Ag3In in I4/mmm; r²SCAN; bulk resistivity times mean free path along the axis where the product is largest 10.9 ×10⁻¹⁶ Ω m²